DFT results

wurtzite aluminium nitride (P63mc), substitutional Sb on the N site, defect charge +3, electron spin 3/2, point symmetry close to C_3v by r²SCAN on HSE06 geometries (remark: the ground state is unsure) → net spin on all the Al atoms 0.47 electrons, net spin on all the N atoms 1.25 electrons, net spin on all the Sb atoms 1.28 electrons